Computed values

Task: estimate the HSE06 result for ferruccite (NaBF4) [Cmcm] (remark: without LO-TO splitting).
Answer: highest zone-center phonon frequency 1121 cm⁻¹

Q: What does r2SCAN give for ilmenite-type NaNbO3 [R-3] (remark: without LO-TO splitting)?
A: The highest zone-center phonon frequency is 795 cm⁻¹.

Q: What does r2SCAN give for AsO$_6$Re [R$\bar{3}$] (remark: without LO-TO splitting)?
A: The highest zone-center phonon frequency is 982 cm⁻¹.

Q: What does r2SCAN give for GaK$_2$NaP$_2$ [Ibam] (remark: without LO-TO splitting)?
A: The highest zone-center phonon frequency is 288 cm⁻¹.

Q: What does r2SCAN give for BeF$_4$Na$_2$ [P2$_1$/c] (remark: without LO-TO splitting)?
A: The highest zone-center phonon frequency is 917 cm⁻¹.

Task: estimate the r2SCAN result for Na$_5$NpO$_6$ [C2/m] (remark: without LO-TO splitting).
Answer: highest zone-center phonon frequency 685 cm⁻¹

Q: What does r2SCAN give for K2TeSe2 [Imm2] (remark: without LO-TO splitting)?
A: The highest zone-center phonon frequency is 178 cm⁻¹.

Task: estimate the r2SCAN result for F$_6$MgRa$_2$ [Fm$\bar{3}$m] (remark: without LO-TO splitting).
Answer: highest zone-center phonon frequency 498 cm⁻¹